Simulation summary

r2SCAN+D4 run on (C2H8N)2(Br2)Br2 in Pbam, orthorhombic finished: E_form = -0.3 eV atom⁻¹
DFT-PBE run on PbCl4 (lead tetrachloride) in P-6m2, hexagonal finished: E_form = -0.7 eV atom⁻¹
r2SCAN+U run on Ce1 F7 Zr1 in P21, monoclinic finished: E_form = -4.2 eV atom⁻¹
DFT-HSE06 run on Ba2 O6 Po1 Ti1 in R3m, rhombohedral finished: E_form = -2.5 eV atom⁻¹
DFT-r2SCAN run on Mg1 Na2 S4 Sn1 in I-42m, tetragonal finished: E_form = -1.1 eV atom⁻¹
optB86b-vdW run on Bi1 Ga1 O3 in Cm, monoclinic finished: E_form = -1.7 eV atom⁻¹
DFT-r2SCAN run on Au1 Ho6 Rh2 in P-6, hexagonal finished: E_form = -0.7 eV atom⁻¹
DFT-r2SCAN run on Sr2Mg3H10 in C2/m finished: E_form = -0.4 eV atom⁻¹